{"formula": "α-cristobalite SiO2(101) surface with 4.9 single silanol groups per nm²", "case": "band of the rock of CH3 bonded to C (mixed with the wag of CH2 bonded to C and Zn; C-C stretch of CH3 bonded to C; the lower in wavenumber of 2 such; one mode per cell) at the reacting site after the step O-SiMe3* + ZnEt2 → O-ZnEt* + SiMe3Et (earlier: SiMe3(NMe2) binds at O-H and loses NMe2 as HNMe2), 1.6 nm² surface cell", "xc": "PBEsol", "remark": "not checked against measurements; the product may have lower forms; rough, from few k-points", "infrared band strength per cell, summed over the two in-plane axes [km/mol]": 7.9}
{"formula": "Si(110) surface with all other sites capped by H", "case": "band of the Si-H stretch of SiH bonded to Ge and two Si (one mode per cell) beside the reacting site before the step AsH3(g) → AsH2* + H* (at two bonded surface atoms (bare Ge and bare Ge)), 1.3 nm² surface cell", "xc": "PBEsol", "remark": "not checked against measurements", "infrared intensity per cell for polarization perpendicular to the surface [km/mol]": 6.7}